Crystal, Case, Functional, Remark, Lower limit of log10 of the uptake rate on Ru(0001) over that on Al2O3 (250 °C), Lower limit of log10 of the uptake rate on Ru(0001) over that on Al2O3 (350 °C), Upper limit of log10 of the uptake rate on Ru(0001) over that on Al2O3 (250 °C), Upper limit of log10 of the uptake rate on Ru(0001) over that on Al2O3 (350 °C)
"pair of bare Ru(0001) and, as its reference, amorphous Al2O3 with 7.2 OH/nm²", "initial uptake of tetrakis(dimethylamido)titanium with no inhibitor, precursor pressure at the surface 10 Pa", transition-state theory on rev-vdW-DF2//r²SCAN+rVV10 (no better than guessing on published processes), "this method missed its lab check on sticking probabilities; first steps on ideal surfaces, not a film's selectivity; one patch of a glass that a learned potential made; the limits are for a further step that takes 1 s or no time; the slab has a lower form; this approach missed its lab check on selectivity; uptake on Ru(0001) may be too high", 0.0, 0.0, 1.9, 3.3